Calculated properties

PBEsol predicts that rocksalt NbC (001) (d_slab = 4.5 Å) has a work function of 3.50 eV. Measurements on NbC (Fm-3m) find a work function of 4.02 eV (298 K). PBEsol predicts that body-centered tetragonal In (001) (d_slab = 18.0 Å) has a work function of 4.02 eV. Measurements on In (tetragonal, In type, I4/mmm) find a work function of 4.08 eV. PBEsol gives the (001) surface of Co [Fm-3m] (5.2 Å film) a work function of 4.86 eV. Experiment gives Co (fcc, Fm-3m) a work function of 5 eV. LDA gives a film, in (100) orientation, of VO₂ (thickness ~11 Å, S replacing the outermost O atoms) a work function of 5.80 eV. AM05 gives Fe₃CoPdNi (010) [Amm2, #38] (d_slab = 7.3 Å) a work function of 4.27 eV. r2SCAN gives the (10-10) surface of hexagonal Pd2Ge [P-62m] (17.4 Å film) a work function of 4.71 eV. PBE gives TiSe (100) [Pnma, #62] (d_slab = 9.6 Å) a work function of 4.61 eV. PBE predicts that the (101) surface of CuAl2-type CrSb2 [I4/mcm] (10.8 Å film) has a work function of 4.34 eV. PBE predicts that ZrCuSiAs (100) [P4/nmm, #129] (d_slab = 9.1 Å) has a work function of 4.55 eV. PW91 gives fluorite-type CoSi₂ (110) [Fm3̄m, #225] (d_slab = 9.4 Å) a work function of 4.89 eV. In experiments on CoSi2 (Fm-3m), the work function is 4.4 eV (approximate mid-value of reported values). PBEsol gives a (100) film of ZrGa3 (about 10 Å thick, with Al for the outermost Ga) a work function of 4.32 eV. optB88-vdW predicts that a film, in (010) orientation, of NiCu₅ (ca. 11 Å thick) has a work function of 4.65 eV. PBEsol gives the (111) surface of TeS3 [Im-3m] (6.4 Å film) a work function of 5.31 eV. PBEsol predicts that a film, in (001) orientation, of VW₂ (~13 Å slab cut parallel to the {110} planes of the cubic parent structure) has a work function of 4.90 eV. r2SCAN predicts that orthorhombic NiGe (100) [Pnma, #62] (d_slab = 8.0 Å) has a work function of 4.77 eV. r2SCAN predicts that the (001) surface of FeTi2S4 [C2/m] (15.2 Å film) has a work function of 5.07 eV.